Simulation summary

Q: What does DFT-HSE06 give for the calcium nickel germanide Ca₂Ni₂Ge in C2/c (remark: doubtful: it includes the strain energy of another functional's geometry)?
A: The formation energy per atom is -0.40 eV atom⁻¹.

Q: What does LC-ωPBE give for stannite Cu2ZnGeSe4 in I-42m (remark: doubtful)?
A: The computed largest spacing between adjacent energy levels near the Fermi level is 5.713 eV.
Experiment gives Cu2ZnGeSe4 (phase not stated) a band gap of 1.57 eV (300 K, direct, average or recommended value).

Q: What does GFN1-xTB (tight binding) give for ordered PbS₀.₂Te₀.₈ in Immm?
A: The polycrystalline shear modulus in the Voigt-Reuss-Hill approximation is 46.67 GPa, the Young's modulus (Voigt–Reuss–Hill average) is 120.7 GPa, the highest Gamma-point phonon wavenumber of the calculated cell is 249.4 cm^-1, the polycrystalline Poisson's ratio ν (Hill average) is 0.293, the isotropic aggregate V_P is 4.170 km s⁻¹ and the shear sound speed (polycrystalline) is 2.257 km s⁻¹.

Task: estimate the DFT-HSE06 result for vanadium-site hafnium (Hf_V) (site 1 of 2) in ordered Ta₁.₅Nb₀.₅VC₃ in P4mm (1 out of 8).
Answer: electronic density of states near the Fermi level (within about 0.4 eV) 0.285 states/eV per atom